Calculated properties

Si(110)–Cl surface, band of the antisymmetric Si-Cl stretch of Cl bonded to Si (2 modes per cell) at the reacting site after the step SiCl2(g) + Cl* → SiCl3* (at a surface Si atom), computational cell 1.3 nm² in area; r2SCAN+rVV10 (remark: the product may have lower forms); harmonic wavenumber of the band's lowest mode: 570 cm-1; harmonic wavenumber of the band's highest mode: 574 cm-1
(0001) face of beta-Si3N4 carrying 6.0 NH2 sites and 6.0 NH sites per nm², band of the O-C stretch of CH3 bonded to O (3 modes per cell) at the reacting site after the step N-H* + Hf(OMe)4 → N-Hf(OMe)3* + MeOH, computational cell 1.5 nm² in area; r2SCAN+rVV10 (remark: such values missed their lab check in r2SCAN+rVV10; the product may have lower forms); harmonic wavenumber of the band's lowest mode: 1109 cm-1; harmonic wavenumber of the band's highest mode: 1141 cm-1; harmonic wavenumber (as seen by a field normal to the surface): 1137 cm-1; harmonic wavenumber (as seen by a field parallel to the surface): 1111 cm-1
a-SiO2 terminated by OH at an areal density of 4.1 nm⁻², band of the antisymmetric C-H stretch of CH3 bonded to C (4 modes per cell) at the reacting site after the step O-H* + O-Hf(NEtMe)3* → (O)2Hf(NEtMe)2* + HNEtMe (earlier: Hf(NEtMe)4 binds at O-H and loses NEtMe as HNEtMe), computational cell 1.5 nm² in area; r2SCAN+rVV10 (remark: such values missed their lab check in r2SCAN+rVV10; one small patch, and a learned potential made the glass; the product may have lower forms); harmonic wavenumber of the band's lowest mode: 3094 cm-1; harmonic wavenumber of the band's highest mode: 3114 cm-1; harmonic wavenumber (as seen by a field normal to the surface): 3095 cm-1; harmonic wavenumber (as seen by a field parallel to the surface): 3102 cm-1
Ge(100)-(2×1), with one OH and one H on each dimer, and every OH on the same side of the row, band of the Ge-O stretch of OH bonded to Ge (2 modes per cell) at the reacting site before the step O-H* + Hf(NMe2)4 → O-Hf(NMe2)3* + HNMe2, 1.3 nm² cell; r2SCAN+rVV10; harmonic wavenumber of the band's lowest mode: 642 cm-1; harmonic wavenumber of the band's highest mode: 652 cm-1
hydroxylated monoclinic HfO2(-111) slab carrying 2.3 bridging and 2.3 terminal OH groups per square nanometer, band of the O-C stretch of CH3 bonded to O (the lower in wavenumber of 2 such; 2 modes per cell) at the reacting site after the step O-H* + Hf(OMe)4 → O-Hf(OMe)3* + MeOH, computational cell 1.3 nm² in area; r2SCAN+rVV10 (remark: such values missed their lab check in r2SCAN+rVV10; the product may have lower forms); harmonic wavenumber of the band's lowest mode: 1044 cm-1; harmonic wavenumber of the band's highest mode: 1056 cm-1; harmonic wavenumber (as seen by a field normal to the surface): 1055 cm-1
AlN(10-10) fully covered with Al–OH and N–H groups (one adsorbate per top-layer Al or N), band of the N-H stretch of weakly hydrogen-bonded NH bonded to three Al (6 modes per cell), computational cell 0.9 nm² in area; r2SCAN+rVV10; harmonic wavenumber of the band's lowest mode: 3332 cm-1; harmonic wavenumber of the band's highest mode: 3337 cm-1
amorphous Al2O3 with 7.2 OH per nm², band of the antisymmetric deformation of CH3 bonded to Si (6 modes per cell) at the reacting site after the step O-H* + SiMe3(NMe2) → O-SiMe3* + HNMe2, 1.1 nm² cell; r2SCAN+rVV10 (remark: such values missed their lab check in r2SCAN+rVV10; one small patch, and a learned potential made the glass; the product may have lower forms); harmonic wavenumber of the band's lowest mode: 1431 cm-1; harmonic wavenumber of the band's highest mode: 1455 cm-1